DFT results

Q: What does r2SCAN+rVV10 give for one CO2 molecule in reduced-density amorphous SiO₂ (TS at the bottleneck of a single cell, center 2.91 Å from the nearest atom of the guest-free glass, closest contact d(O···O) = 2.93 Å) (remark: the glass is a bond-switching model; one of the path's saddles is unconfirmed, so the barrier may be too low; the top is approximate, as no saddle converged)?
A: The net molecular charge (Bader) is -0.02 e, the maximum bond length in the molecule is 1.169 angstrom, the greatest distance moved by any atom of the glass is 0.43 angstrom and the glass deformation energy E_def is 0.01 eV.